Computed values

With HSE06 hybrid DFT, we obtain for a neutral Cd-on-Au antisite in CsAuCdSe2 (space group C2/m) (30-atom cell, from the pure elements) (remark: doubtful: it includes the strain energy of another functional's geometry) a defect formation energy of 1.1 eV.
With r2SCAN+rVV10, we obtain for the orthorhombic Mg<sub>3</sub>PdAu(001) surface (space group Cmcm) (film thickness 9.4 Å) a density of states N(E) averaged over approximately E<sub>F</sub> ± 0.2 eV of 0.380 states/eV per atom.
With r2SCAN meta-GGA, we obtain for tetragonal YCu<sub>4</sub>Al<sub>2</sub> (space group I4/mmm) a density of states N(E) averaged over approximately E<sub>F</sub> ± 0.4 eV of 0.348 states/eV per atom.
With B3LYP, we obtain for a neutral chromium-on-arsenic antisite (Cr<sub>As</sub>) in orthorhombic chromium diarsenide (space group Pnn2) (supercell size: 36 atoms) a calculated largest gap near E<sub>F</sub> of 0.616 eV, a calculated HOMO-LUMO energy gap ΔE<sub>HL</sub> of 0.616 eV, a total spin moment m<sub>s</sub> of the cell of 1 μB and a maximum atom-resolved spin moment of 2.878 μB.
Calculations on a neutral ruthenium-on-platinum antisite (Ru<sub>Pt</sub>) (site 1 of 5) in tetragonal RuPt<sub>14</sub>Pd (space group P4/mmm) (supercell size: 32 atoms) with r2SCAN meta-GGA yield a mean outward NN displacement Δr around the defect of -0.029 Å and a largest host-atom relaxation distance of 0.038 Å.
Calculations on the monoclinic Ta<sub>4</sub>Mo<sub>3</sub>(100) surface (space group C2/m) (film thickness 15.2 Å) with WC (remark: doubtful: it includes the strain energy of another functional's geometry) yield a γ<sub>surf</sub> of 3.3 J m-2.
Calculations on the tetragonal Pt<sub>4</sub>NiAu(101) surface (space group P4/mmm) (film thickness 10.7 Å) with HSEsol yield a density of states N(E) averaged over approximately E<sub>F</sub> ± 0.2 eV of 0.442 states/eV per atom, a spin polarization P close to the Fermi level of -4.58 % and a maximum atom-resolved spin moment of 1.451 μB.
Calculations on the tetragonal Nb<sub>8</sub>Au(100) surface (space group I4/mmm) (film thickness 4.8 Å) with r2SCAN meta-GGA yield a density of states N(E) averaged over approximately E<sub>F</sub> ± 0.2 eV of 0.804 states/eV per atom.
With r2SCAN+SOC, we obtain for the tetragonal BaZnAl<sub>3</sub>(100) surface (space group I-4m2) (film thickness 11.2 Å) a work function of 3.5 eV.
With HSE06 hybrid DFT, we obtain for an iodine-for-tellurium substitution (I<sub>Te</sub>) (5-fold site) in monoclinic Sc<sub>4</sub>Te<sub>4</sub>Se (space group C2/m) (site fraction 1/12) a density of states N(E) averaged over approximately E<sub>F</sub> ± 0.4 eV of 0.351 states/eV per atom.
With r2SCAN+rVV10, we obtain for a nanosheet of monoclinic TiMnSe<sub>4</sub> (space group C2/m) (2 monolayers) a work function of 5.5 eV.
Calculations on the tetragonal MnRh<sub>5</sub>In<sub>4</sub>(110) surface (space group P4/mmm) (film thickness 8.9 Å) with HSE06 hybrid DFT yield a total magnetic moment per atom of 0.5 μB/atom.
Calculations on a (110) film of Ti3Fe2Pd (about 8 Å thick (on the ordered crystal's own axes), with Ru for the outermost Fe) with DFT (PBEsol) yield a density of states N(E) averaged over approximately E<sub>F</sub> ± 0.2 eV of 0.891 states/eV per atom.
Calculations on tetragonal MnFe<sub>4</sub>Ni<sub>5</sub> (space group P4/m) with MACE-MPA-0 (machine-learned potential) (remark: without LO-TO splitting) yield a highest Γ-point phonon frequency of 256 cm^-1.
With SevenNet-l3i5 (machine-learned potential), we obtain for a neutral vacancy on the zinc sublattice (V<sub>Zn</sub>) in trigonal CaZn<sub>2</sub>P<sub>2</sub> (space group P-3m1) (30-site supercell, all Δμ = 0 relative to the elemental phases) a defect formation energy of 1.4 eV.
With r2SCAN meta-GGA, we obtain for a nanosheet of trigonal Sc<sub>4</sub>C<sub>2</sub>F<sub>3</sub> (space group P-3m1) (1L nanosheet) a density of states N(E) averaged over approximately E<sub>F</sub> ± 0.2 eV of 0.299 states/eV per atom.
With mBEEF, we obtain for tetragonal RuGeSi (space group P4/nmm) a density of states N(E) averaged over approximately E<sub>F</sub> ± 0.2 eV of 0.231 states/eV per atom.
Calculations on tetragonal TiCoAl<sub>5</sub> (space group P4/mmm) with HLE17 yield a density of states N(E) averaged over approximately E<sub>F</sub> ± 0.4 eV of 0.418 states/eV per atom.
With MGGAC, we obtain for a neutral vacancy on the strontium sublattice (V<sub>Sr</sub>) in monoclinic SrGeSe<sub>3</sub> (space group C2/m) (supercell size: 30 atoms) a calculated largest gap near E<sub>F</sub> of 1.631 eV and a calculated HOMO-LUMO energy gap ΔE<sub>HL</sub> of 0.000 eV.
Calculations on Ca2Ni3GaSi4 (space group P-4m2) with r2SCAN meta-GGA yield a lattice parameter along the a axis of 3.959 Å and a lattice parameter c of 9.896 Å.
With OFR2, we obtain for a titanium-for-vanadium substitution (Ti<sub>V</sub>) (site 1 of 2) in orthorhombic TaV<sub>3</sub>Mo<sub>4</sub> (space group Pmmm) (site fraction 1/12) a density of states N(E) averaged over approximately E<sub>F</sub> ± 0.4 eV of 0.911 states/eV per atom.
With r2SCAN meta-GGA, we obtain for the tetragonal Ca<sub>3</sub>Mg<sub>4</sub>Sc(110) surface (space group P4/mmm) (film thickness 8.0 Å) a γ<sub>surf</sub> of 0.7 J m-2.
Calculations on a neutral vacancy on the rubidium sublattice (V<sub>Rb</sub>) in monoclinic CsRbAuP (space group P2<sub>1</sub>/m) (supercell size: 32 atoms) with DFT (PBEsol) (remark: doubtful: the moment doesn't fit the electron count, so bands are partly filled on this k-mesh) yield a calculated largest gap near E<sub>F</sub> of 0.776 eV and a calculated HOMO-LUMO energy gap ΔE<sub>HL</sub> of 0.000 eV.
Calculations on ScHfPd4Ga2 (space group P-6m2) with r2SCAN meta-GGA yield a lattice parameter along the a axis of 4.272 Å and a lattice parameter c of 8.550 Å.
Calculations on a zinc-for-palladium substitution (Zn<sub>Pd</sub>) in tetragonal Y<sub>2</sub>CoPdC (space group P4/mmm) (site fraction 1/6) with r2SCAN meta-GGA yield a lattice parameter along the a axis of 4.967 Å, a lattice parameter c of 3.576 Å, an average distance from the dopant site to its 8 nearest neighbors of 3.093 Å and a volume change per atom of 0.234 %.
With r2SCAN meta-GGA, we obtain for monoclinic HfZr<sub>3</sub>Ni<sub>2</sub>Ge<sub>2</sub>Si<sub>2</sub> (space group Cm) a V/N of 16 Å³ per atom.
Calculations on a neutral Ga vacancy (site 3 of 6) in InGa6As6Sb (space group Cm) (42-atom cell, from the pure elements) with PET-OMat-S (machine-learned potential) yield a defect formation energy of 3.0 eV.
With r2SCAN meta-GGA, we obtain for the tetragonal SrCa<sub>3</sub>Zn<sub>2</sub>(101) surface (space group P4/mmm) (film thickness 14.3 Å) (remark: doubtful) a density of states N(E) averaged over approximately E<sub>F</sub> ± 0.2 eV of 0.962 states/eV per atom.
Calculations on Ir substituting for Se (site 3 of 3) in ZrSe3 (space group P21/m) (1 in 24) with DFT (PBEsol) (remark: doubtful: it includes the strain energy of another functional's geometry) yield a substitution energy of 4.1 eV.
With DFT (PBEsol), we obtain for an iron-for-titanium substitution (Fe<sub>Ti</sub>) in monoclinic MgLu<sub>2</sub>TiO<sub>6</sub> (space group P2<sub>1</sub>/c) (site fraction 1/4) (remark: doubtful) a calculated largest gap near E<sub>F</sub> of 0.747 eV.
Calculations on a bismuth-for-vanadium substitution (Bi<sub>V</sub>) in trigonal CV<sub>2</sub> (space group P-3m1) (with 16.7% bismuth) with r2SCAN meta-GGA yield a lattice parameter along the a axis of 2.904 Å, a lattice parameter c of 5.292 Å, an average distance from the dopant site to its 3 nearest neighbors of 2.725 Å and a volume change per atom of 19.79 %.
With r2SCAN meta-GGA, we obtain for Fe6In2B (space group P-62m) a total magnetic moment per atom of 1.7 μB/atom.